We ran r²SCAN on the (100) surface of tetragonal Pt₄Cu₃Sn in No. 139 (6.0 Å film) and found that its density of states within about 0.2 eV of the Fermi level is 0.612 states/eV per atom. We ran LDA on the (100) surface of tetragonal ScZr₂Ni₂ in No. 127 (10.9 Å film) and found that its density of states within about 0.2 eV of the Fermi level is 0.947 states/eV per atom. When Ni2CuAl in I4/mmm is calculated with HSE06, the density of states within about 0.2 eV of the Fermi level is 0.215 states/eV per atom and the mean Fermi velocity is 10.10 10⁵ m/s. We ran PBEsol on the (11-20) surface of In3Te2 in R-3m (6.5 Å film) and found that its density of states within about 0.2 eV of the Fermi level is 0.327 states/eV per atom. We ran WC on the (010) surface of monoclinic PtNiZn₃ in No. 15 (13.6 Å film) and found that its density of states within about 0.2 eV of the Fermi level is 0.310 states/eV per atom. When the (101) surface of tetragonal Au₂Sn in No. 139 (10.2 Å film) is calculated with r²SCAN+SOC, the density of states within about 0.2 eV of the Fermi level is 0.343 states/eV per atom. When the (100) surface of monoclinic Au₉Sn in No. 12 (4.7 Å film) is calculated with PBEsol, the density of states within about 0.2 eV of the Fermi level is 0.285 states/eV per atom. We ran r²SCAN on the (110) surface of cubic ScPdAuZn in No. 216 (11.3 Å film) (remark: doubtful: the k-mesh, or the interpolation on it, may be too coarse) and found that its density of states within about 0.2 eV of the Fermi level is 0.564 states/eV per atom. When a (001) film of WMoIrAg (about 10 Å thick (on the ordered crystal's own axes), with Ta for the outermost Mo) is calculated with HISS+SOC, the density of states within about 0.2 eV of the Fermi level is 0.387 states/eV per atom. When a thin (001)-oriented layer of Mg₆Pt₅Ag (about 14 Å thick ({101} on the underlying tetragonal axes)) is calculated with LDA, the density of states within about 0.2 eV of the Fermi level is 0.289 states/eV per atom. When tetragonal WCr₂ in No. 139 is calculated with PBEsol, the density of states within about 0.2 eV of the Fermi level is 0.641 states/eV per atom and the mean Fermi velocity is 5.023 10⁵ m/s. We ran r²SCAN+SOC on the (10-10) surface of hexagonal Ti₆SnSb₂ in No. 189 (6.2 Å film) and found that its density of states within about 0.2 eV of the Fermi level is 1.613 states/eV per atom.